{"formula": "BaLi₂CsBr₅", "sg": "#123", "case": "substitutional La on the Ba site (La_{Ba}), sublattice concentration 1/4", "xc": "PBEsol", "net spin moment of the cell [μB]": 1, "largest spin moment on one atom [μB]": 0.414}